DFT results

* In2GaAlP3As [Cm], on the lattice of In2GaAlP3Sb: DFT (PBEsol) lowest optical-branch frequency at the BZ center (negative for an imaginary mode) 66.25 cm⁻¹
* monoclinic lead(II) sulfide (PbS) [P21/m], at 1.5 GPa: PET-OMAD-S (machine-learned potential) lowest optical-branch frequency at the BZ center (negative for an imaginary mode) 33.92 cm⁻¹
* trigonal ZrAs2O6F2 [P-3m1], at 4 GPa: r²SCAN+D3(BJ) lowest optical-branch frequency at the BZ center (negative for an imaginary mode) 66.71 cm⁻¹
* FeIr2Rh [I-4m2]: DFT (PBEsol) lowest optical-branch frequency at the BZ center (negative for an imaginary mode) 137.7 cm⁻¹
* 2H-BaNiO3 [P63/mmc], -3% uniaxial strain along [0001]: DFT-LDA lowest optical-branch frequency at the BZ center (negative for an imaginary mode) 53.75 cm⁻¹
* cubic CuHf3N4 [Pm-3m]: HSE06 hybrid DFT lowest optical-branch frequency at the BZ center (negative for an imaginary mode) 97.37 cm⁻¹
* Na2YSbO4 [P2/m]: vdW-DF2 lowest optical-branch frequency at the BZ center (negative for an imaginary mode) -143.9 cm⁻¹
* hexagonal Ni3Sn [P63/mmc], +1.6% biaxial strain in the (10-10) plane, other dimensions held: DFT (PBEsol) lowest optical-branch frequency at the BZ center (negative for an imaginary mode) 99.33 cm⁻¹
* orthorhombic ZrGaInAl [Pmmm]: PET-MAD-S 1.6 (machine-learned potential) (remark: doubtful: it relaxed to a cell whose proportions differ from the given one's by over 8%) lowest optical-branch frequency at the BZ center (negative for an imaginary mode) 114.7 cm⁻¹
* orthorhombic Al4NP3 [Amm2]: DFT (PBEsol) lowest optical-branch frequency at the BZ center (negative for an imaginary mode) 91.80 cm⁻¹
* InGaB2P3Sb [Cm]: DFT (PBEsol) lowest optical-branch frequency at the BZ center (negative for an imaginary mode) 47.44 cm⁻¹
* monoclinic Mo2SSe2Te [Pm], +2% biaxial strain in the (001) plane, other dimensions held: rVV10 lowest optical-branch frequency at the BZ center (negative for an imaginary mode) 94.62 cm⁻¹